HSE06-D3(BJ)//r2SCAN+rVV10 gives the reaction Zr(hfac)3* + F* + Hhfac(g) → Zr(hfac)4* + HF(g) at a top Zr atom (originally bonded to 6 F; already out on the surface, 6.4 Å from its lattice site) on ZrO2(-111) (monoclinic, fluorinated surface, 18.0 F/nm²) (rebuilt surface, 1.33 nm² simulation cell) (remark: not checked against measurements; crowded by its periodic images; the last uptake includes an O atom's return to its site; the surface has many rebuilt forms, and lower ones may exist; the surface is metastable, as it has a lower form) an energy of reaction for ligand uptake of 0.58 eV.